Computed values

PBEsol run on trigonal MnCo2Fe3 in P-3m1 finished: mass per unit volume = 8.622 g cm⁻³, mean nearest-neighbor separation = 2.418 Å, unit cell dimension a = 3.954 Å, c-axis lattice parameter = 4.842 Å, mean interatomic distance between cobalt and its 8 nearest neighbouring atoms = 2.422 Å, mean interatomic distance between manganese and its 8 nearest neighbouring atoms = 2.420 Å
r2SCAN run on triclinic K2LiAgTiS4 in P1 finished: mass per unit volume = 2.753 g cm⁻³, mean nearest-neighbor separation = 2.502 Å, unit cell dimension a = 7.302 Å, unit-cell edge length b = 8.114 Å, c-axis lattice parameter = 8.310 Å, mean interatomic distance between silver and its 3 nearest neighbouring atoms = 2.583 Å
PBEsol run on monoclinic Na4Zn2FeCuF12 in Cm finished: mass per unit volume = 4.089 g cm⁻³, mean nearest-neighbor separation = 2.063 Å, unit cell dimension a = 10.10 Å, unit-cell edge length b = 3.039 Å, c-axis lattice parameter = 15.08 Å, cell angle beta (conventional cell) = 90.10 °
HSE06 run on monoclinic Cs3KSc2In2O8 in C2/m finished: mass per unit volume = 5.721 g cm⁻³, mean nearest-neighbor separation = 2.382 Å, unit cell dimension a = 11.62 Å, unit-cell edge length b = 6.680 Å, c-axis lattice parameter = 7.649 Å, cell angle beta (conventional cell) = 120.1 °
r2SCAN run on Pd4Cu3In2 in C2/m finished: mass per unit volume = 10.46 g cm⁻³, mean nearest-neighbor separation = 2.643 Å, unit cell dimension a = 8.193 Å, unit-cell edge length b = 4.092 Å, c-axis lattice parameter = 8.181 Å, cell angle beta (conventional cell) = 101.8 °
r2SCAN run on NbW3Co8 in P-4m2 finished: mass per unit volume = 12.36 g cm⁻³, mean nearest-neighbor separation = 2.486 Å, mean interatomic distance between niobium and its 16 nearest neighbouring atoms = 2.818 Å, mean interatomic distance between tungsten and its 16 nearest neighbouring atoms = 2.802 Å
r2SCAN run on monoclinic In2GaPAs2 in Pm finished: mass per unit volume = 5.197 g cm⁻³, mean nearest-neighbor separation = 2.496 Å, unit cell dimension a = 7.223 Å, unit-cell edge length b = 4.166 Å, c-axis lattice parameter = 10.20 Å, cell angle beta (conventional cell) = 90.24 °
HSE06 run on Ca2AlGaAs2O2 in Cm finished: mass per unit volume = 3.955 g cm⁻³, mean nearest-neighbor separation = 2.097 Å, unit cell dimension a = 23.86 Å, unit-cell edge length b = 3.900 Å, c-axis lattice parameter = 6.752 Å, cell angle beta (conventional cell) = 106.4 °
r2SCAN run on FeCoN2 in P-4m2 finished: mass per unit volume = 6.345 g cm⁻³, mean nearest-neighbor separation = 1.816 Å, mean interatomic distance between cobalt and its 4 nearest neighbouring atoms = 1.841 Å, mean interatomic distance between iron and its 4 nearest neighbouring atoms = 1.808 Å
PBEsol run on cubic KRbCd2F6 in Fm-3m finished: mass per unit volume = 4.487 g cm⁻³, mean nearest-neighbor separation = 2.388 Å, unit cell dimension a = 8.820 Å, mean interatomic distance between rubidium and its 12 nearest neighbouring atoms = 3.118 Å, mean interatomic distance between potassium and its 12 nearest neighbouring atoms = 3.118 Å
r2SCAN run on orthorhombic NbMoHf2O8 in C222 finished: mass per unit volume = 6.876 g cm⁻³, mean nearest-neighbor separation = 2.013 Å, unit cell dimension a = 5.620 Å, unit-cell edge length b = 10.30 Å, c-axis lattice parameter = 5.622 Å, mean interatomic distance between hafnium and its 6 nearest neighbouring atoms = 2.071 Å
r2SCAN run on rhombohedral Pd4Co3CuO8 in R-3m finished: mass per unit volume = 7.881 g cm⁻³, mean nearest-neighbor separation = 1.925 Å, unit cell dimension a = 5.703 Å, c-axis lattice parameter = 17.82 Å, mean interatomic distance between cobalt and its 6 nearest neighbouring atoms = 1.899 Å, mean interatomic distance between copper and its 6 nearest neighbouring atoms = 1.966 Å
HSE06 run on trigonal Sr3ZnNb2O9 (strontium zinc niobate) in P-3m1 finished: mass per unit volume = 5.639 g cm⁻³, mean nearest-neighbor separation = 2.125 Å, unit cell dimension a = 5.667 Å, c-axis lattice parameter = 6.968 Å, mean interatomic distance between niobium and its 6 nearest neighbouring atoms = 1.975 Å [experiment: density 5.667 g/cm³ (1:2 ordered hexagonal perovskite, theoretical density from lattice parameters), a = 5.658, c = 6.929 Å (hexagonal perovskite, ceramic, 298 K)]
r2SCAN run on Pt12Si3Ge in P-42m finished: mass per unit volume = 17.43 g cm⁻³, mean nearest-neighbor separation = 2.498 Å, unit cell dimension a = 5.498 Å, c-axis lattice parameter = 7.873 Å, mean interatomic distance between germanium and its 12 nearest neighbouring atoms = 2.796 Å, mean interatomic distance between silicon and its 12 nearest neighbouring atoms = 2.771 Å
r2SCAN run on orthorhombic Ta3Nb2Pt in Cmmm finished: mass per unit volume = 14.71 g cm⁻³, mean nearest-neighbor separation = 2.795 Å, unit cell dimension a = 4.611 Å, unit-cell edge length b = 13.55 Å, c-axis lattice parameter = 3.338 Å, mean interatomic distance between niobium and its 8 nearest neighbouring atoms = 2.824 Å
r2SCAN run on rhombohedral YRu4As6P6 in R-3 finished: mass per unit volume = 6.584 g cm⁻³, mean nearest-neighbor separation = 2.432 Å, unit cell dimension a = 11.70 Å, c-axis lattice parameter = 7.198 Å, mean interatomic distance between phosphorus and its 4 nearest neighbouring atoms = 2.402 Å, mean interatomic distance between arsenic and its 4 nearest neighbouring atoms = 2.432 Å
r2SCAN run on orthorhombic SrLa2Mg3Pd6Hg3 in F222 finished: mass per unit volume = 8.521 g cm⁻³, mean nearest-neighbor separation = 2.810 Å, unit cell dimension a = 5.844 Å, unit-cell edge length b = 12.76 Å, c-axis lattice parameter = 17.54 Å, mean interatomic distance between strontium and its 8 nearest neighbouring atoms = 3.242 Å
r2SCAN run on Ti6V6Cr2Cu in Fmmm (remark: doubtful) finished: mass per unit volume = 5.738 g cm⁻³, mean nearest-neighbor separation = 2.599 Å, unit cell dimension a = 4.343 Å, unit-cell edge length b = 13.08 Å, c-axis lattice parameter = 15.50 Å, mean interatomic distance between copper and its 8 nearest neighbouring atoms = 2.702 Å
r2SCAN run on TaPd3 in P63/mmc finished: mass per unit volume = 13.64 g cm⁻³, mean nearest-neighbor separation = 2.732 Å, unit cell dimension a = 5.503 Å, c-axis lattice parameter = 4.643 Å, mean interatomic distance between tantalum and its 12 nearest neighbouring atoms = 2.778 Å
PBEsol run on tetragonal Mg2STe in I-42d finished: mass per unit volume = 3.156 g cm⁻³, mean nearest-neighbor separation = 2.543 Å, unit cell dimension a = 6.058 Å, c-axis lattice parameter = 11.95 Å, mean interatomic distance between magnesium and its 2 nearest neighbouring atoms = 2.466 Å
r2SCAN run on monoclinic Cd4ZnSe2S2Te in C2 finished: mass per unit volume = 5.264 g cm⁻³, mean nearest-neighbor separation = 2.563 Å, unit cell dimension a = 6.023 Å, unit-cell edge length b = 30.09 Å, c-axis lattice parameter = 6.021 Å, cell angle beta (conventional cell) = 90.32 °
rVV10 run on monoclinic Te4As3PS2 in Cm finished: mass per unit volume = 5.144 g cm⁻³, mean nearest-neighbor separation = 2.622 Å, unit cell dimension a = 19.60 Å, unit-cell edge length b = 3.960 Å, c-axis lattice parameter = 6.961 Å, cell angle beta (conventional cell) = 97.34 °
r2SCAN run on Ba3SrAu8Al4Sn4 in I4mm finished: mass per unit volume = 9.162 g cm⁻³, mean nearest-neighbor separation = 2.823 Å, mean interatomic distance between barium and its 17 nearest neighbouring atoms = 3.604 Å, mean interatomic distance between strontium and its 17 nearest neighbouring atoms = 3.575 Å
r2SCAN run on monoclinic CoIrCu4In6 in C2/m finished: mass per unit volume = 10.17 g cm⁻³, mean nearest-neighbor separation = 2.711 Å, unit cell dimension a = 13.54 Å, unit-cell edge length b = 4.507 Å, c-axis lattice parameter = 7.813 Å, cell angle beta (conventional cell) = 125.2 °
r2SCAN run on tetragonal Ta3NbZn4 in I4mm finished: mass per unit volume = 11.21 g cm⁻³, mean nearest-neighbor separation = 2.756 Å, unit cell dimension a = 4.829 Å, c-axis lattice parameter = 11.40 Å, mean interatomic distance between tantalum and its 10 nearest neighbouring atoms = 2.808 Å, mean interatomic distance between niobium and its 10 nearest neighbouring atoms = 2.812 Å
r2SCAN run on cubic NiPd3Al4Pb4 in P-43m finished: mass per unit volume = 8.873 g cm⁻³, mean nearest-neighbor separation = 2.663 Å, unit cell dimension a = 6.266 Å, mean interatomic distance between nickel and its 8 nearest neighbouring atoms = 2.659 Å, mean interatomic distance between palladium and its 8 nearest neighbouring atoms = 2.732 Å
r2SCAN run on tetragonal ZrSc2Sn in P4/mmm finished: mass per unit volume = 5.532 g cm⁻³, mean nearest-neighbor separation = 3.158 Å, mean interatomic distance between scandium and its 12 nearest neighbouring atoms = 3.169 Å, mean interatomic distance between zirconium and its 12 nearest neighbouring atoms = 3.169 Å
r2SCAN run on orthorhombic TiRu4Ge3 in Pmmm finished: mass per unit volume = 10.09 g cm⁻³, mean nearest-neighbor separation = 2.601 Å, unit cell dimension a = 3.050 Å, unit-cell edge length b = 4.237 Å, c-axis lattice parameter = 8.531 Å, mean interatomic distance between germanium and its 8 nearest neighbouring atoms = 2.614 Å
HSE06 run on Mg4CdHg5Te10 in C2 finished: mass per unit volume = 5.957 g cm⁻³, mean nearest-neighbor separation = 2.815 Å, unit cell dimension a = 6.542 Å, unit-cell edge length b = 32.43 Å, c-axis lattice parameter = 6.541 Å, cell angle beta (conventional cell) = 90.00 °
r2SCAN run on cubic MgInGa4O8 in F-43m finished: mass per unit volume = 5.777 g cm⁻³, mean nearest-neighbor separation = 2.029 Å, unit cell dimension a = 8.562 Å, mean interatomic distance between gallium and its 4 nearest neighbouring atoms = 2.022 Å, mean interatomic distance between indium and its 4 nearest neighbouring atoms = 2.106 Å
r2SCAN run on orthorhombic MgPd5AlGa in Fmm2 finished: mass per unit volume = 9.166 g cm⁻³, mean nearest-neighbor separation = 2.631 Å, mean interatomic distance between aluminum and its 12 nearest neighbouring atoms = 2.685 Å, mean interatomic distance between gallium and its 12 nearest neighbouring atoms = 2.685 Å
PBEsol run on Li2TlAsSe4 in I-42m finished: mass per unit volume = 5.203 g cm⁻³, mean nearest-neighbor separation = 2.518 Å, unit cell dimension a = 6.919 Å, c-axis lattice parameter = 8.120 Å, average distance between each Se atom and its closest neighbour = 2.348 Å